Computed values

Calculations on titanium niobium carbide (Ti<sub>2</sub>NbC) [R-3m] with r²SCAN yield an interband imaginary permittivity ε″ at 0.5 eV of 58, an interband imaginary permittivity ε″ at 0.75 eV of 48, an interband imaginary permittivity ε″ at 1 eV of 26, an interband imaginary permittivity ε″ at 1.25 eV of 26, an interband imaginary permittivity ε″ at 1.5 eV of 23 and an interband imaginary permittivity ε″ at 2 eV of 16.
With r²SCAN, we obtain for MgAgCd2 [Pmmn] an interband imaginary permittivity ε″ at 3 eV of 7.6 and an interband imaginary permittivity ε″ at 5 eV of 1.3.
With r²SCAN, we obtain for yttrium platinum silicide (Y<sub>3</sub>Pt<sub>4</sub>Si<sub>6</sub>) [P2<sub>1</sub>/m] an average volume per atom of 17.6 Å³/atom.
With r²SCAN, we obtain for strontium silver aluminum germanide (Sr<sub>2</sub>Ag<sub>3</sub>AlGe<sub>4</sub>) [P-4m2] a L* of 72, a CIELAB a* of 4, a color parameter b* of -5 and a C* (CIELAB color) of 7.
Calculations on RbGaN<sub>4</sub>H<sub>8</sub> [P4/n] with HSE yield a calculated minimum direct band gap of 4.97 eV and a calculated electronic band gap E<sub>g</sub> with SOC included of 4.97 eV.
Calculations on CaCo<sub>3</sub>C<sub>4</sub>O<sub>12</sub> [P1] with r2SCAN+U yield a per-atom electron population of the occupied Co(3d) states of 7.2, an occupied Co 3d band center relative to the valence band maximum of -2.28 eV, a per-atom electron population of the occupied C(2p) states of 1.4, an occupied C 2p band center relative to the valence band maximum of -6.69 eV, a per-atom electron population of the occupied O(2p) states of 4.9 and an occupied O 2p band center relative to the valence band maximum of -3.85 eV.
With r²SCAN, we obtain for gallium hafnium sulfide (GaHfS) [P4/nmm] a Ga–Ga nearest-neighbor distance of 2.52 Å and a shortest Hf–S distance of 2.65 Å.
With r2SCAN shifted to the HSE06 gap with spin–orbit coupling, we obtain for thallium dilead pentabromide [I4/mcm] a refractive index extrapolated to infinite wavelength of 2.43, an electronic contribution to the dielectric constant of 5.89, an index of refraction at 589 nm of 2.61, a Δn(λ → ∞) of 0.064, a birefringence at 589 nm of 0.080 and an Abbe number V<sub>d</sub> of 9.5.